With r²SCAN+rVV10, we obtain for P42/nmc-phase Hf0.5Zr0.5O2 whose cation sites are 18.8% Sb and whose O sites are 4.69% vacant, the vacancies compensating the dopant (zero pressure, one Hf13Zr13Sb6O61 SQS) (remark: the tetragonal cell is distorted, and is tetragonal only on average) an average effective coordination number of Sb of 4.3, an average bond length of Sb of 2.121 Å, an average effective coordination number of Hf of 6.5, an average bond length of Hf of 2.128 Å, an average effective coordination number of Zr of 6.5 and an average bond length of Zr of 2.145 Å.